Simulation summary

formula  symmetry  method  result  measured
MoV2Ti3B12  P6/mmm, #191  DFT-r2SCAN  G-modulus 251 GPa; E-modulus 581 GPa  -
ScFe2Ir4Zn  P4/mmm  DFT-r2SCAN  max. atomic moment 3.49 μ_B; Js 0.92 T; magnitude of the spin polarisation P at the Fermi energy 87 %; E(lowest non-FM order) − E(FM) 140 meV per magnetic atom  -
Bi4Zn3Yb3  I-43d, #220  DFT-r2SCAN  ΔEf -0.53 eV atom⁻¹  -
Sn2ZnHgSb4(213) surface  I-4, #82  r²SCAN+rVV10  surface energy 0.59 J/m²  -
Be3CuTi2  P6_3/mmc, #194  DFT-r2SCAN  net magnetization 0.44 μB per atom  TiBe1.5Cu0.5 (alloy, Fd-3m): saturation moment per atom 0.08 μB (from spontaneous magnetization)
ScCuS2(01-13) surface  P3m1, #156  DFT-r2SCAN  surface energy 0.60 J/m²  -
Ba3(BO3)2  R-3c  the RPA on formation and cohesion (on r²SCAN's orbitals)  RPA cohesive energy 5.90 eV atom⁻¹; formation energy in the random phase approximation -3.05 eV atom⁻¹  -
BiAuMg  F-43m, #216  r²SCAN+rVV10  ΔEf -0.33 eV atom⁻¹  -